harmonic transition-state theory on r2SCAN+rVV10//rev-vdW-DF2 gives the surface reaction CH3NC(CH3)(O)NCH3(ads) → Me-amd(ads) + O(ads) on Ru(10-15) (Me-amd: N,N'-dimethylacetamidinate) (remark: the same calculation in rev-vdW-DF2 missed its lab check on barriers) a log10 of the forward rate constant in s⁻¹ (200 °C) of 7.6, a log10 of the forward rate constant in s⁻¹ (300 °C) of 8.6, a log10 of the forward rate constant in s⁻¹ (400 °C) of 9.4 and a log10 of the backward rate constant in s⁻¹ (300 °C, per site at unit coverages) of -5.4.

harmonic transition-state theory on r2SCAN+rVV10//rev-vdW-DF2 predicts that the reaction Si(CH3)(OC(CH3)(CHC(CH3)(O)))* → acac* + SiCH3* on Mo(110) (acac: acetylacetonate) (remark: the same calculation in rev-vdW-DF2 missed its lab check on barriers) has a log10 of the forward rate constant in s⁻¹ (200 °C) of 12.3, a log10 of the forward rate constant in s⁻¹ (300 °C) of 12.4, a log10 of the forward rate constant in s⁻¹ (400 °C) of 12.5 and a log10 of the backward rate constant in s⁻¹ (300 °C, per site at unit coverages) of 4.3.

harmonic transition-state theory on rev-vdW-DF2 predicts that the step in which adsorbed CH3OH and adsorbed Cl react to give adsorbed CH3O and adsorbed HCl on Ir(111) (remark: this method missed its lab check on barriers) has a log10 of the forward rate constant in s⁻¹ (200 °C, per site at unit coverages) of 0.3, a log10 of the forward rate constant in s⁻¹ (300 °C, per site at unit coverages) of 2.6, a log10 of the forward rate constant in s⁻¹ (400 °C, per site at unit coverages) of 4.3 and a log10 of the backward rate constant in s⁻¹ (300 °C, per site at unit coverages) of 12.0.

harmonic transition-state theory on r2SCAN+rVV10//rev-vdW-DF2 gives the reaction SiF3* → SiF2* + F* on Si-terminated NiSi2(111) (remark: the same calculation in rev-vdW-DF2 missed its lab check on barriers) a log10 of the forward rate constant in s⁻¹ (200 °C) of 1.0, a log10 of the forward rate constant in s⁻¹ (300 °C) of 2.9, a log10 of the forward rate constant in s⁻¹ (400 °C) of 4.3 and a log10 of the backward rate constant in s⁻¹ (300 °C, per site at unit coverages) of 6.7.

harmonic transition-state theory on RPBE//rev-vdW-DF2 gives the elementary step SiH3OC(CH3)(CHC(CH3)(O))(ads) → acac(ads) + SiH3(ads) on the Rh(211) surface (acac: acetylacetonate) (remark: a lower, chelated state may have been missed; the path may rise further; it probably has a faster way to split; only an estimate, as no saddle converged; further bonds break past the saddle) a log10 of the forward rate constant in s⁻¹ (200 °C) of 11.0, a log10 of the forward rate constant in s⁻¹ (300 °C) of 11.4 and a log10 of the forward rate constant in s⁻¹ (400 °C) of 11.6.

harmonic transition-state theory on RPBE//rev-vdW-DF2 gives the surface reaction cyclo[CCHCHCHCHCH]* → cyclo[CCCHCHCHCH]* + H* over the Si-terminated (110) plane of Mo3Si a log10 of the forward rate constant in s⁻¹ (200 °C) of 7.7, a log10 of the forward rate constant in s⁻¹ (300 °C) of 8.7, a log10 of the forward rate constant in s⁻¹ (400 °C) of 9.5 and a log10 of the backward rate constant in s⁻¹ (300 °C, per site at unit coverages) of 10.1.

harmonic transition-state theory on rev-vdW-DF2 predicts that the reaction SiClI2* → SiI2* + Cl* on Si-terminated NbSi2(10-12) (remark: this method missed its lab check on barriers) has a log10 of the forward rate constant in s⁻¹ (200 °C) of 9.0, a log10 of the forward rate constant in s⁻¹ (300 °C) of 9.7 and a log10 of the forward rate constant in s⁻¹ (400 °C) of 10.1.

harmonic transition-state theory on r2SCAN+rVV10//rev-vdW-DF2 predicts that the elementary step CNH2* → CNH* + H* on β-Mo2N(001) (Mo/N termination) (remark: the same calculation in rev-vdW-DF2 missed its lab check on barriers) has a log10 of the forward rate constant in s⁻¹ (200 °C) of 0.7, a log10 of the forward rate constant in s⁻¹ (300 °C) of 3.0 and a log10 of the forward rate constant in s⁻¹ (400 °C) of 4.5.

harmonic transition-state theory on rev-vdW-DF2 predicts that SiHCl(a) → SiCl(a) + H(a) on the Si-terminated (112) face of the tetragonal polymorph of MoSi2 (remark: this method missed its lab check on barriers; the barrier may be too low, as DFT didn't follow the whole path) has a log10 of the forward rate constant in s⁻¹ (200 °C) of 6.9, a log10 of the forward rate constant in s⁻¹ (300 °C) of 7.9 and a log10 of the forward rate constant in s⁻¹ (400 °C) of 8.7.

harmonic transition-state theory on optB88-vdW//rev-vdW-DF2 predicts that the reaction SiCl3I* → SiCl2I* + Cl* on Si-terminated tetragonal WSi2(112) (remark: the same calculation in rev-vdW-DF2 missed its lab check on barriers) has a log10 of the forward rate constant in s⁻¹ (200 °C) of 7.9, a log10 of the forward rate constant in s⁻¹ (300 °C) of 8.9, a log10 of the forward rate constant in s⁻¹ (400 °C) of 9.6, a log10 of the backward rate constant in s⁻¹ (300 °C, per site at unit coverages) of -5.1 and a log10 of the reaction probability per collision from the gas (300 °C) of -2.7.

harmonic transition-state theory on r2SCAN+rVV10//rev-vdW-DF2 predicts that the reaction CH3CHCHC* → CH2CHCHC* + H* on Si-terminated C49-TiSi2(021) (axes a < c < b) (remark: the same calculation in rev-vdW-DF2 missed its lab check on barriers) has a log10 of the forward rate constant in s⁻¹ (200 °C) of -1.1, a log10 of the forward rate constant in s⁻¹ (300 °C) of 1.4, a log10 of the forward rate constant in s⁻¹ (400 °C) of 3.2 and a log10 of the backward rate constant in s⁻¹ (300 °C, per site at unit coverages) of 0.5.

harmonic transition-state theory on optB88-vdW//rev-vdW-DF2 gives the reaction Ta((CH3)3CN)* → Ta(CH3C(CH2)(CH3)N)* + H* on Al-terminated Al3Ta(110) (remark: the same calculation in rev-vdW-DF2 missed its lab check on barriers; the barrier may be too low, as DFT didn't follow the whole path) a log10 of the forward rate constant in s⁻¹ (200 °C) of 3.5, a log10 of the forward rate constant in s⁻¹ (300 °C) of 5.1, a log10 of the forward rate constant in s⁻¹ (400 °C) of 6.1 and a log10 of the backward rate constant in s⁻¹ (300 °C, per site at unit coverages) of 9.6.

harmonic transition-state theory on optB88-vdW//rev-vdW-DF2 gives the reaction HCN* → CN* + H* on Al-terminated θ-CuAl2(001) (remark: the same calculation in rev-vdW-DF2 missed its lab check on barriers; the surface itself rearranges) a log10 of the forward rate constant in s⁻¹ (200 °C) of 3.9, a log10 of the forward rate constant in s⁻¹ (300 °C) of 5.6, a log10 of the forward rate constant in s⁻¹ (400 °C) of 6.8, a log10 of the backward rate constant in s⁻¹ (300 °C, per site at unit coverages) of 8.2 and a log10 of the reaction probability per collision from the gas (300 °C) of 0.0.

harmonic transition-state theory on rev-vdW-DF2 predicts that the *BHOCH(CH2N(CH3)2)(CH3) → *dmap + *BH step on copper (111) (dmap: 1-dimethylamino-2-propoxide) (remark: this method missed its lab check on barriers) has a log10 of the forward rate constant in s⁻¹ (200 °C) of -3.2, a log10 of the forward rate constant in s⁻¹ (300 °C) of -0.4, a log10 of the forward rate constant in s⁻¹ (400 °C) of 1.6 and a log10 of the backward rate constant in s⁻¹ (300 °C, per site at unit coverages) of 9.0.

harmonic transition-state theory on optB88-vdW//rev-vdW-DF2 gives the elementary step Al(C2H5)3F* + RhF5* → Al(C2H5)2F* + Rh(C2H5)F5* on Al/Rh-terminated RhAl(110) (remark: the same calculation in rev-vdW-DF2 missed its lab check on barriers; a bond is so stretched that an adsorbate may be little more than its pieces; the barrier may be far too high, as the path may not begin at the reactant's lowest pose; the path may not begin at the reactant's pose; only an estimate, as no saddle converged; a reactant or product has no intact minimum) a log10 of the forward rate constant in s⁻¹ (200 °C, per site at unit coverages) of -5.7, a log10 of the forward rate constant in s⁻¹ (300 °C, per site at unit coverages) of -2.4 and a log10 of the forward rate constant in s⁻¹ (400 °C, per site at unit coverages) of -0.1.

harmonic transition-state theory on RPBE//rev-vdW-DF2 gives WOF4* dissociation to WF4* + O* at the (110) surface of tungsten a log10 of the forward rate constant in s⁻¹ (200 °C) of 10.4, a log10 of the forward rate constant in s⁻¹ (300 °C) of 10.7, a log10 of the forward rate constant in s⁻¹ (400 °C) of 11.0, a log10 of the backward rate constant in s⁻¹ (300 °C, per site at unit coverages) of 2.6 and a log10 of the reaction probability per collision from the gas (300 °C) of 0.0.